Calculated properties

[hybrid DFT (HSE06)] Cu3Au-type MgPt3, (111) surface, 11.3 Å slab: calculated energy gap = 0.0 eV
[DFT-PBEsol] monoclinic Ba1 Ga4 O7 (C2/c), neutral Ga vacancy (site 2 of 2), 24-atom supercell: calculated E_gap (HOMO-LUMO) = 0.082 eV
[r2SCAN+rVV10] monoclinic Co2 Mg3 Sc2 (P2/m): mean atomic volume = 19 Å3/atom
[DFT (r2SCAN)] tetragonal Ca4 Cu1 Ga1 (I422), neutral Cu vacancy, supercell size: 24 atoms, reference: pure elements: formation energy E_f = 0.2 eV
[DFT-PBEsol] tetragonal Mg7 Sn1 (I4/mmm), (100) surface, 8.9 Å slab: E_vac − EF = 3.7 eV
[PBEsol+SOC] cubic La2O3 (Ia-3), W substituting for La (site 1 of 2), 1 in 16 (remark: doubtful: the moment doesn't fit the electron count, so bands are partly filled on this k-mesh): total spin magnetic moment of the cell = 2.831 μB, largest on-site spin moment = 1.907 μB, largest single-atom μ_orb (magnitude) = 0.301 μB
[hybrid DFT (HSE06)] TaW4Mo (P-3m1): calculated energy gap = 0.0 eV
[PET-MAD-S 1.6 (machine-learned potential)] rhombohedral Ga8 In1 Zn6 (R-3): formation enthalpy = 0.1 eV atom⁻¹
[DFT-PBEsol] Mg3ZnSi4N8 (C2) (remark: doubtful: it relaxed to a cell whose proportions differ from the given one's by over 8%): calculated energy gap = 3.2 eV
[hybrid DFT (HSE06)] orthorhombic Pb4 Sn1 Te5 (Immm), (100) surface, 9.1 Å slab: calculated energy gap = 1.2 eV; vs observed: Pb0.8Sn0.2Te (alloy, Fm-3m): band gap = 0.21 eV (300 K, p-type, near-surface region, from extrapolation of capacitance curve, electrolyte capacitance-voltage)
[DFT (r2SCAN)] monoclinic Bi3 O6 Sc1 (P21/c), neutral Bi vacancy (6-fold site), supercell size: 40 atoms, reference: pure elements: formation energy E_f = 3.2 eV
[DFT (r2SCAN)] tetragonal Cl1 N1 Th1 (P4/nmm), (101) surface, 10.5 Å slab: calculated Eg (direct) = 3.363 eV
[DFT-PBEsol] tetragonal Pd3 Te1 (I-4), (110) surface, 14.4 Å slab: γ_surf = 0.7 J/m²
[DFT (r2SCAN)] Ge3 N4 O3 Y2, (100)-oriented slab, around 8 Å in thickness, indices relative to the ordered structure's axes: VBM depth below vacuum = 4.8 eV
[optB88-vdW] tetragonal Ir2 Pt1 (I4/mmm), (100) surface, 5.5 Å slab: E_vac − EF = 5.5 eV
[DFT (r2SCAN)] monoclinic Mo3 Pt1 S2 Se2 Te4 (Cm): avg. distance from S to its 3 NNs = 2.395 Å, avg. distance from Se to its 3 NNs = 2.496 Å
[DFT (LDA)] monoclinic Bi1 Se3 Sn1 (P21/m), (010) surface, 6.0 Å slab: E_vac − EF = 5.1 eV
[MACE-MPA-0 (machine-learned potential)] cubic Ba2 Nb1 O6 Y1 (Fm-3m): formation enthalpy = -3.2 eV atom⁻¹
[DFT-PBEsol] Ba3Zn2Ge4 (C2/m): formation enthalpy = -0.6 eV atom⁻¹
[DFT (r2SCAN)] Ta5W2VC8 (Cm), neutral C vacancy (next to 2 Ta, 2 V and 2 W), 48-atom cell: density of states N(E) averaged over approximately EF ± 0.4 eV = 0.372 states/eV per atom
[MS-PBEl] MoCr (Pm-3m), (110) surface, 10.5 Å film: E_vac − EF = 4.5 eV
[DFT (r2SCAN)] rhombohedral Cd3 In1 O6 Sc1 (R3m), substitutional Zn impurity at the In site, 1 out of 4 (remark: doubtful: the moment doesn't fit the electron count, so bands are partly filled on this k-mesh): total spin magnetic moment of the cell = 0.880 μB, largest on-site spin moment = 0.091 μB
[BEEF-vdW] hexagonal VB2, substitutional Li impurity at the vanadium site, 1 out of 8: density of states N(E) averaged over approximately EF ± 0.4 eV = 0.326 states/eV per atom
[HISS] hexagonal Ni1 Si1 Ta1 (P-62m), (10-10) surface, 21.2 Å slab: density of states N(E) averaged over approximately EF ± 0.2 eV = 0.372 states/eV per atom